{"formula": "gas-phase dissociation AsH2(NEtMe)⁻ → AsH(NEtMe)⁻ + H", "xc": "ωB97M-V//ωB97X-D3(BJ)", "remark": "not checked against measurements; the ion is at best metastable", "dissociation energy at 0 K [eV]": 1.19}